Rh₂Ni₆Co (C2/m)
functional: r2SCAN
Bader partial charge averaged over Co sites: 0.23 e
Bader partial charge averaged over Ni sites: 0.04 e
Bader partial charge averaged over Rh sites: -0.22 e

VMgCuO₄ (Cmcm)
functional: r2SCAN
Bader partial charge averaged over Cu sites: 0.83 e
Bader partial charge averaged over Mg sites: 1.77 e
Bader partial charge averaged over V sites: 2.21 e
Bader partial charge averaged over O sites: -1.20 e

Ir₈Rh₂V (C2/m)
functional: r2SCAN
Bader partial charge averaged over V sites: 1.39 e
Bader partial charge averaged over Rh sites: 0.09 e
Bader partial charge averaged over Ir sites: -0.20 e

Ba2MnNbS6 (Fm-3m)
functional: r2SCAN
Bader partial charge averaged over Ba sites: 1.55 e
Bader partial charge averaged over Mn sites: 1.36 e
Bader partial charge averaged over Nb sites: 2.04 e
Bader partial charge averaged over S sites: -1.08 e

C₁₃H₁₄F₃NO₃ (P2₁)
functional: r2SCAN+rVV10
Bader partial charge averaged over C sites: 0.41 e
Bader partial charge averaged over H sites: 0.12 e
Bader partial charge averaged over O sites: -1.23 e
Bader partial charge averaged over N sites: -1.30 e
Bader partial charge averaged over F sites: -0.68 e

Sn₃IrLa (I4mm)
functional: r2SCAN
Bader partial charge averaged over La sites: 1.55 e
Bader partial charge averaged over Ir sites: -1.46 e
Bader partial charge averaged over Sn sites: -0.03 e

MoPbBr₆ (C2/m)
functional: r2SCAN+U+rVV10
Bader partial charge averaged over Pb sites: 1.24 e
Bader partial charge averaged over Mo sites: 1.56 e
Bader partial charge averaged over Br sites: -0.47 e

NiSrBa (C2/m)
functional: r2SCAN+rVV10
Bader partial charge averaged over Ba sites: 0.67 e
Bader partial charge averaged over Sr sites: 0.61 e
Bader partial charge averaged over Ni sites: -1.25 e

InAu₃ (P6₃/mmc)
functional: r2SCAN
Bader partial charge averaged over Au sites: -0.31 e
Bader partial charge averaged over In sites: 0.93 e

LiCuVO4 (Imma)
functional: r2SCAN+U
Bader partial charge averaged over Li sites: 0.91 e
Bader partial charge averaged over Cu sites: 1.27 e
Bader partial charge averaged over V sites: 2.27 e
Bader partial charge averaged over O sites: -1.11 e

A15 AuTa₃
functional: r2SCAN
Bader partial charge averaged over Ta sites: 0.60 e
Bader partial charge averaged over Au sites: -1.81 e

AlCr (P4/nmm)
functional: r2SCAN
Bader partial charge averaged over Cr sites: -0.32 e
Bader partial charge averaged over Al sites: 0.32 e